crystal  space group  theory  volume [Å³ per atom]
Cr$_3$PdN  Pm-3m  PET-OMat-S (machine-learned potential)  12